Formula; Space group; System; Functional; Remark; Result
H3PO4-aided reaction of Si(NH2)3-NHSi(NH2)3 (SiN cluster model) with liquid water to break the Si-N bond; -; associative pathway, 3 additional explicit waters, etchant concentration 1 mol/L; ωB97M-V/SMD//B3LYP-D4; "this method missed its lab check; probably overstates the barrier, as another protonated group would leave first; ωB97M-V's Si-N barriers are far below those from measured etch rates"; "Gibbs free energy barrier at 25 °C (largest rise from the reactants or any preceding minimum, including off-path minima) 41.3 kJ/mol; log10(k_Eyring/s⁻¹) per bond at 25 °C with 1 mol/L etchant 5.6"
the fcc Cu(111) / 3 atomic planes of Ta-terminated WC-type TaN(0001) / fcc Cu(111) junction; -; listed from the bottom up, matched at 4:3:4 surface cells, strained by up to 0.4%, each crystal's close-packed rows turned from the last one's by 30° then 30°, the two leads twinned; DFT (PBEsol); "the same calculation in r2SCAN missed its lab check; an idealized interface"; W_adh (TaN/upper Cu) 4.09 J/m2
gas-phase reaction Al(N(CH3)2)Cl2 → AlCl2 + N(CH3)2; -; -; a collision-limit estimate on ωB97M(2)//PBE0-D3(BJ) with Lindemann falloff; not checked against measurements; log k upper limit (base 10, k in s⁻¹) at 300 °C and 100 Pa N2 -16.2
amorphous In-Ga-Zn oxide (In:Ga:Zn = 10:1:1); -; "O atom (bonded to 3 In; 2.78 Å from the defect) at interstitial H (charge -1; as H on metal; nearest metals In at 1.8 Å, In at 1.8 Å, In at 3.2 Å, In at 3.3 Å and In at 3.5 Å)"; LAK on r2SCAN geometries; "such values missed their lab check; a learned potential made the glass; usually not the lowest form at this charge; includes a lasting rearrangement of the glass"; ¹⁷O quadrupolar coupling constant C_Q 3.24 MHz
B-O bond-breaking reaction in wet etching of borosilicate glass (modeled as a BF2-OSi(OH)3 cluster) by aqueous OH⁻; -; associative pathway, 3 additional explicit waters, etchant concentration 1 mol/L; r2SCAN-D4/SMD//B3LYP-D4; this method missed its lab check; "Gibbs energy change ΔG for forming the prereaction complex from the separated reactants at 25 °C -29.0 kJ/mol; free energy of the adduct intermediate relative to the isolated reactants at 25 °C -112.8 kJ/mol; Gibbs free energy of the product complex relative to the separated reactants at 25 °C -110.9 kJ/mol"
Cu(111) surface, no adsorbates or surface termination groups; -; "reaction MoO2Cl* → MoO2* + Cl* (further dissociation; following MoO2Cl2 → MoO2Cl* + Cl*; the grafted Mo is bonded to three Cu of the surface), A = 0.88 nm² per surface cell"; r2SCAN+rVV10; not checked against measurements; "forward reaction barrier, Ea,fwd 1.03 eV; reverse activation energy 0.25 eV"
WCl5 + SiH3N(CH3)2 → W(N(CH3)2)Cl4 + SiH3Cl (ligand exchange, gas phase); -; -; PW6B95-D3(BJ)//ωB97X-D3(BJ); "not checked against measurements; strong spin-orbit coupling is left out"; heat of reaction ΔH at 298 K -68.9 kJ/mol
reaction C6H6* → cyclo[CCHCHCHCHCH]* + H* on Si-terminated tetragonal MoSi2(112) precovered with 16.9 Si per nm²; -; in-plane cell area 1.24 nm²; optB88-vdW//rev-vdW-DF2; "the same calculation in rev-vdW-DF2 missed its lab check on clean surfaces' barriers; the layer has a lower arrangement that the search missed; the surface itself rearranges; counts from the reactant's rearranged layer; the top may be too high, as its layer is in a higher form than the reactant's"; "ETS − E(gas-phase reactant) 0.73 eV; change in apparent activation energy relative to the clean surface, both measured from the gas phase 0.29 eV"
amorphous indium-zinc oxide (1:1 In:Zn); -; O atom (bonded to 4 In at 2.08 to 2.29 Å), pristine structure from quench run 3; LAK on r2SCAN geometries; "such values missed their lab check; a learned potential made the glass"; ¹⁷O quadrupolar coupling constant C_Q 1.61 MHz
amorphous HfO2 film surface with an areal OH density of 6.7/nm²; -; "reaction O-H* + HfCl4 → O-HfCl3* + HCl at a full inhibitor layer of 3-hexyne (bound by hexyne + H* → C6H11*; 2.5 per nm²), A = 1.19 nm² per cell"; ωB97M-V//r2SCAN+rVV10; "not checked against measurements; includes a rearrangement of the surface; one patch of a glass that a learned potential made"; "apparent barrier (transition state vs. separated reactants) -0.62 eV; transition-state energy relative to the adsorbed state 1.38 eV; ΔE‡ shift of the TS level by the inhibitor (inhibited − uninhibited, best site on each) 0.99 eV; adsorbed-product state energy with respect to the isolated reactants -0.72 eV; overall energy change of reaction from isolated reactants to isolated products -0.47 eV"
wurtzite gallium(III) nitride; P63mc, No. 186; Sr_Ga, spin magnetic moments of 2 and 1 μB in charge states +1 and 0, respectively; HSE06 + one-dimensional multiphonon theory; "the carrier changes its orbital on the way; such values missed their lab check badly, and real capture can be far faster"; "direct MPE hole capture cross section at 300 K (initial charge 0) 1.6e-15 cm²; direct MPE hole capture cross section at 150 K (initial charge 0) 1.7e-15 cm²; direct MPE hole capture cross section at 450 K (initial charge 0) 1.5e-15 cm²; nonradiative hole capture coefficient at 300 K, direct multiphonon emission, for a centre initially in charge state 0 1.6e-08 cm³/s; Ea of the hole-capture cross-section σp(T) around 300 K (initial charge state q = 0) 0.00 eV"
reaction Hf(HN(CH3)2)(N(CH3)2)2(NH)* → Hf(N(CH3)2)2(NH)* + HN(CH3)2* on Hf/N-terminated HfN(100); -; -; rev-vdW-DF2; -; "dTS(Hf-N), breaking bond 3.14 Å; imaginary frequency of the transition state (magnitude, rigid slab) 53 1/cm; Bader charge on the adsorbate in the transition state (net) -0.66 e; change in forward activation energy on including zero-point energy -0.02 eV"
gas-phase reaction Ti(MeCp)(NMe2)3 → Ti(MeCp)H(NMe2)2 + MeN=CH2; -; -; r2SCAN-D4//PBE0-D3(BJ); not checked against measurements; HTS − H_reactants at 298 K, single step 205.5 kJ/mol
beta-Si3N4; P63/m; Zr on Si's site, charge -1, spin 1/2, about Cs symmetry, nucleus: Si with 4 N at 1.67 to 1.74 Å, 3.25 Å from the atom with the most spin; r2SCAN on HSE06 geometries; the isotropic part lacks core polarization; "isotropic hyperfine constant a(²⁹Si) -20.1 MHz; ²⁹Si dipolar hyperfine coupling T (A∥ = a_iso + 2T) -1.33 MHz"
α-AlF3(11-20); -; reaction Al(acac)* + F* + Sn(acac)2(g) → Al(acac)2* + SnF(acac)(g) at a top Al atom (originally bonded to 5 F), surface area of 1.39 nm² per cell; r2SCAN+rVV10; "not checked against measurements; a state may be metastable"; energy change on ligand uptake -0.60 eV
isolated Ir adatom on Ir(111) with 0.25 ML of Mg substituted into the surface layer; -; -; transition-state theory on RPBE with r2SCAN+rVV10's prefactor; "not checked against measurements; the added element's arrangement is assumed"; "jump rate per path along the easiest diffusion direction at 25 °C 6.7e-10 s⁻¹; jump rate per path along the easiest diffusion direction at 100 °C 1.4e-05 s⁻¹; jump rate per path along the easiest diffusion direction at 250 °C 1.2 s⁻¹; jump rate per path along the easiest diffusion direction at 400 °C 670 s⁻¹"